Simulation summary

Formula & Space group & System & Method & Result \\
\hline
WMo & Pmmm & -1.5% biaxial strain in the (100) plane & DFT-PBEsol & longest W–neighbour distance in the first coordination sphere 2.708 Å; strain along the (100) plane normal 1.116 % \\
ordered W$_{0.375}$Mo$_{0.625}$ & Cmm2 & +3.6% uniaxial strain along [100] & DFT-r2SCAN & longest W–neighbour distance in the first coordination sphere 2.761 Å; average strain perpendicular to the loading direction -0.934 % \\
W-Ni-Al compound W$_{3}$Ni$_{2}$Al$_{4}$ & C222 & - & DFT-PBEsol & longest W–neighbour distance in the first coordination sphere 3.111 Å \\
ordered W$_{0.5}$Mo$_{0.5}$N & Pmc2$_{1}$ & - & DFT-PBEsol & longest W–neighbour distance in the first coordination sphere 2.180 Å \\
W-Re compound WRe & Cmmm & -2% biaxial strain in the (100) plane & DFT-PBEsol & longest W–neighbour distance in the first coordination sphere 2.696 Å; strain along the (100) plane normal 2.415 % \\
WMoO6 & Imma & - & DFT-r2SCAN & longest W–neighbour distance in the first coordination sphere 1.901 Å \\
tungsten molybdenum vanadium sulfide W$_{2}$MoVS$_{8}$ & Pmm2 & -1.5% biaxial strain in the (010) plane & PBE+D3(BJ) & longest W–neighbour distance in the first coordination sphere 2.394 Å; strain along the (010) plane normal 0.485 % \\
titanium tungsten niobium oxide TiW$_{2}$NbO$_{8}$ & Pmmm & +1% uniaxial strain along [010] & DFT-r2SCAN & longest W–neighbour distance in the first coordination sphere 2.053 Å; average strain perpendicular to the loading direction -0.227 % \\
tin tungsten oxide SnWO$_{5}$ & Pm & +0.75% biaxial strain in the (010) plane & DFT-r2SCAN & longest W–neighbour distance in the first coordination sphere 2.057 Å; strain along the (010) plane normal -0.170 % \\
ordered W$_{0.25}$Mo$_{0.75}$Te$_{2}$ & Imm2 & -1.2% uniaxial strain along [010] & rev-vdW-DF2 & longest W–neighbour distance in the first coordination sphere 2.735 Å; average strain perpendicular to the loading direction 0.102 % \\
W$_{3}$NbS$_{7}$Se & Cm & -1% uniaxial strain along [100] & PBE+D3(BJ) & longest W–neighbour distance in the first coordination sphere 2.538 Å; average strain perpendicular to the loading direction 0.091 % \\